Calculated properties

DD-PBE0 on HSE06 geometries predicts that N on O's site next to Sr on Zr's site in monoclinic ZrO2 (P21/c) (charge +2, spin 1/2, on the O site with 3 Zr at a mean 2.09 Å, about C1 symmetry, nucleus: N with 2 O at 1.34 to 1.36 Å and 2 Zr at 2.41 to 2.63 Å, part of the defect and with the most spin) has an isotropic hyperfine parameter A_iso of ¹⁴N of 37.7 MHz, an axial part b of the ¹⁴N hyperfine interaction (A∥ = a_iso + 2b) of 39.5 MHz, an e²Qq/h (¹⁴N) of 4.95 MHz and a Voronoi atomic spin population ρ of 0.635 electrons.

PBEsol on HSE06 geometries predicts that the Ge_Ga-Li_Ga associate in wurtzite gallium(III) nitride (No. 186) (charge 0, spin 1/2, about Cs symmetry, nucleus: N with 4 Ga at 1.94 to 1.96 Å, 2.99 Å from the atom with the most spin, mean of 2 alike) has an isotropic hyperfine parameter A_iso of ¹⁴N of 2.89 MHz, an axial part b of the ¹⁴N hyperfine interaction (A∥ = a_iso + 2b) of 2.71 MHz, an e²Qq/h (¹⁴N) of 0.25 MHz and a Voronoi atomic spin population ρ of 0.051 electrons.

PBEsol on HSE06 geometries gives N on O's site next to Y on Zr's site in HfZrO4 (Pc) (polar orthorhombic phase, Hf and Zr in alternate (001) planes, charge +1, spin 1/2, on the O site with 2 Hf and 1 Zr at a mean 2.11 Å, about C1 symmetry, nucleus: N with 1 O at 1.36 Å, 2 Hf at 2.16 to 2.23 Å and 1 Y at 2.62 Å, part of the defect and with the most spin) an isotropic hyperfine parameter A_iso of ¹⁴N of 12.8 MHz, an axial part b of the ¹⁴N hyperfine interaction (A∥ = a_iso + 2b) of 30.3 MHz, an e²Qq/h (¹⁴N) of -6.33 MHz and a Voronoi atomic spin population ρ of 0.597 electrons.

DD-PBE0 on HSE06 geometries gives the B_Si-N_O associate in disilicon dinitride oxide (Si2N2O) (No. 36) (charge +1, spin 1/2, about C1 symmetry, nucleus: N with 1 N at 1.53 Å and 3 Si at 1.77 to 1.83 Å, 1.53 Å from the atom with the most spin) an isotropic hyperfine parameter A_iso of ¹⁴N of -2.50 MHz, an axial part b of the ¹⁴N hyperfine interaction (A∥ = a_iso + 2b) of 3.65 MHz, an e²Qq/h (¹⁴N) of 3.74 MHz and a Voronoi atomic spin population ρ of 0.044 electrons.

hybrid DFT (HSE06) gives the Be_Al-Ti_Al associate in wurtzite aluminum nitride (charge +1, spin 1/2, about Cs symmetry, nucleus: N with 3 Al at 1.89 Å, with the most spin) an isotropic hyperfine parameter A_iso of ¹⁴N of 21.9 MHz, an axial part b of the ¹⁴N hyperfine interaction (A∥ = a_iso + 2b) of 35.4 MHz, an e²Qq/h (¹⁴N) of 5.79 MHz, a η of 0.00, a Voronoi atomic spin population ρ of 0.769 electrons and a net s-electron spin within the atom's projector augmented-wave sphere of 0.018 electrons.

r2SCAN on HSE06 geometries predicts that the N_B-Va_B associate in h-boron nitride (at the measured lattice, charge -2, spin 1/2, about C1 symmetry, nucleus: N with 3 N at 1.29 to 1.42 Å, part of the defect and with the most spin) (remark: in a test radical the isotropic part was over 25% off the all-electron value) has an isotropic hyperfine parameter A_iso of ¹⁴N of 39.8 MHz and an axial part b of the ¹⁴N hyperfine interaction (A∥ = a_iso + 2b) of 26.5 MHz.

PBEsol on HSE06 geometries predicts that the Ge_Si-Mg_Si associate in β-silicon nitride (charge -1, spin 1/2, about Cs symmetry, nucleus: N with 1 Si at 1.73 Å, 1 Ge at 1.82 Å and 1 Mg at 2.00 Å, with the most spin) has an isotropic hyperfine parameter A_iso of ¹⁴N of 15.3 MHz, an axial part b of the ¹⁴N hyperfine interaction (A∥ = a_iso + 2b) of 28.1 MHz and a Voronoi atomic spin population ρ of 0.585 electrons.

r2SCAN on HSE06 geometries gives the N_O-N_O associate in hafnon (hafnium orthosilicate) (charge -1, spin 1/2, about C1 symmetry, nucleus: N with 1 Si at 1.70 Å and 2 Hf at 2.14 to 2.24 Å, part of the defect and with the most spin) (remark: this charge is never the stable one; in a test radical the isotropic part was over 25% off the all-electron value) an isotropic hyperfine parameter A_iso of ¹⁴N of 42.6 MHz and an axial part b of the ¹⁴N hyperfine interaction (A∥ = a_iso + 2b) of 33.6 MHz.

hybrid DFT (HSE06) gives the N_O-Va_O associate in theta-aluminium oxide (charge 0, spin 1/2, on the O site with 3 Al at a mean 1.83 Å and the O site with 4 Al at a mean 1.93 Å, about Cs symmetry, nucleus: N with 4 Al at 1.83 to 1.92 Å, part of the defect, 4.12 Å from the atom with the most spin) (remark: this charge is never the stable one) an isotropic hyperfine parameter A_iso of ¹⁴N of 10.5 MHz, an axial part b of the ¹⁴N hyperfine interaction (A∥ = a_iso + 2b) of 1.99 MHz, an e²Qq/h (¹⁴N) of 1.20 MHz, a η of 0.63, a Voronoi atomic spin population ρ of 0.039 electrons and a net s-electron spin within the atom's projector augmented-wave sphere of 0.004 electrons.